DFT results

Pd9Fe2Hf (P4/mmm) / DFT-PBEsol / bulk modulus B_0: 199 GPa
Mo4CrNb (Cmmm) / DFT-r2SCAN / bulk modulus B_0: 250 GPa
Ni2PtTa (P4/mmm) / SevenNet-l3i5 (machine-learned potential) / bulk modulus B_0: 224 GPa
ZnFe3 (Immm) / MACE-MPA-0 (machine-learned potential) / bulk modulus B_0: 158 GPa
ZrGe2 (P6222) / DFT-PBEsol / bulk modulus B_0: 124 GPa
AlRuCo (P3m1), lattice fixed to that of CoAgAl / DFT-r2SCAN (remark: doubtful) / bulk modulus B_0: 112 GPa
S (I4/mmm) / r²SCAN+D3(BJ) / bulk modulus B_0: 27 GPa; vs experiment: S (orthorhombic, Fddd): bulk modulus 7.7 GPa
MnNa2S2 (Ibam), lattice fixed to that of Na2CoS2 / DFT-PBEsol / bulk modulus B_0: 42 GPa